First-principles data

| compound | space group | case | theory | remark | electron affinity [eV] | expt. |
|---|---|---|---|---|---|---|
| B1 AgCl | - | (110)-oriented surface, t$_{film}$ = 21.2 Å | HSE06@PBE | - | 4.20 | AgCl (Fm-3m): electron affinity = 3 eV |
| Zn3SSeTe | Cm, #8 | (010) slab, 4.1 Å film | PBE+D3(BJ) | - | 3.24 | - |
| HfSnO$_4$ | Cmmm | (100)-oriented surface, t$_{film}$ = 13.7 Å | DFT-PBE | - | 6.10 | - |
| ZrSn$_2$S$_6$ | - | neutral vacancy on the Sn sublattice in a sheet, calculated in a cell of 27 atoms | SCAN | doubtful | 5.31 | - |
| Sn$_3$S$_2$Se$_4$ | C2/m | 2D slab, 1-layer | DFT-PBE | - | 5.15 | - |
| galena (PbS) | Fm$\bar{3}$m | (001)-oriented surface, t$_{film}$ = 11.9 Å | revTPSS | - | 3.00 | PbS (Fm-3m): electron affinity = 4.6 eV (300 K) |
| tetragonal HfO$_2$ | - | (100)-oriented surface, t$_{film}$ = 5.3 Å | DFT-PBE | - | 2.09 | HfO2 (phase not stated): electron affinity = 2.5 eV |
| BiSbTe3 | - | sheet | PBE+D3(BJ) | - | 4.24 | - |
| wurtzite InN | P63mc | (10-10) surface, 6.1 Å film | r2SCAN+D3(BJ)-ATM | - | 4.49 | InN (P63mc): electron affinity = 5.8 eV (approximate value) |
| Cd2SSe | P4/nmm | (100) surface, 4.0 Å film | DFT (r2SCAN) | - | 4.17 | - |
| NaBiS$_2$ | R$\bar{3}$m | (11$\bar{2}$0)-oriented surface, t$_{film}$ = 16.1 Å | DFT (r2SCAN) | - | 3.10 | - |
| Au$_2$S$_3$ | Fdd2 | (010)-oriented surface, t$_{film}$ = 10.8 Å | HSE06@PBE | doubtful: the step to a band edge, which was taken from another method's bands, may not hold here | 4.75 | - |
| NaAuTe | P6$_3$/mmc | (11$\bar{2}$0)-oriented surface, t$_{film}$ = 7.1 Å | PBE+D4 | - | 3.60 | - |
| Rb$_4$HCl$_3$ | P4/mmm | (110)-oriented surface, t$_{film}$ = 9.7 Å | DFT-PBE | - | 0.85 | - |
| MoO$_3$-II | - | 2D slab, 2L | r2SCAN+rVV10 | - | 6.86 | MoO3 (Pnma): electron affinity = 6.4 eV |
| GeAsSe | - | neutral As antisite on the Ge site (site 1 of 2) in a sheet, calculated in a cell of 24 atoms | hybrid DFT (HSE06) | - | 4.01 | - |
| anatase TiO2 | I41/amd | (110) surface, 4.0 Å film | hybrid DFT (HSE06) | - | 3.50 | TiO2 (anatase, I41/amd): electron affinity = 4.2 eV |
| wurtzite AlN | - | (10$\bar{1}$0)-oriented surface, t$_{film}$ = 10.8 Å | r2SCAN+rVV10 | - | 2.78 | AlN (P63mc): electron affinity = 1.9 eV |
| LiSi$_2$N$_3$ | Cmc2$_1$ | (110)-oriented surface, t$_{film}$ = 9.2 Å | WC | - | 1.80 | - |
| beta-GaS | - | 2D slab, 1-layer | DFT (LDA) | - | 3.87 | - |
| Cd2ZnTe3 | P3m1 | (11-20) surface, 4.5 Å film | PW91 | - | 2.99 | - |
| wurtzite Si$_{0.5}$Ge$_{0.5}$ | P6$_3$mc | (11$\bar{2}$0)-oriented surface, film thickness: 11.9 Å, termination: H | hybrid DFT (HSE06) | - | 3.08 | - |
| BSb | - | Ge at the B position in a sheet, site fraction 1/16 | DFT-PBE | - | 4.60 | - |
| In$_2$Ga$_2$TeSe$_3$ | - | 2D slab | hybrid DFT (HSE06) | doubtful | 3.70 | - |